{"formula": "Fe2Ru9Cu", "sg": "P4/mmm, no. 123", "case": "+1.5% biaxial strain in the (001) plane, other dimensions held", "xc": "v2-sregTM", "density of states within about 0.4 eV of the Fermi level [states/eV per atom]": 1.133, "spin polarisation near the Fermi level [%]": -0.60, "largest spin moment on one atom [μB]": 1.905}